Calculated properties

Q: What does DFT (PBE) give for C₂Nb₃W (Cm) (remark: doubtful: it includes the strain energy of another functional's geometry)?
A: The formation enthalpy is -0.5 eV atom⁻¹.

Q: What does PBEsol+D3 give for BiCd₂Cl (R3̄m) (remark: doubtful: it includes the strain energy of another functional's geometry)?
A: The formation enthalpy is -0.2 eV atom⁻¹.